Calculated properties

[r²SCAN+rVV10] FeNbScGe2 in C2/m, #12: E_f = -0.5 eV atom⁻¹
[HSE06] SnMn4O8 in C2/m, #12 (remark: not the ground state): cell parameter a = 10.24 Å, b = 5.600 Å, unit cell dimension c = 5.746 Å